DFT results

Crystal, Symmetry, Case, Functional, Remark, Density of electronic states g(E) within roughly 0.4 eV on either side of the Fermi level [states/eV per atom]
AlSc3N2, P6_3/mmc, -, HISS, -, 0.254
WRuO5, Amm2, "sulfur-for-oxygen substitution (S_{O}) (next to 2 Ru and 1 W), 1/20 substitution", r²SCAN-L, "doubtful: the cells may differ in a second way, such as a distortion that only some of them made, so their differences needn't come from the stated change", 0.236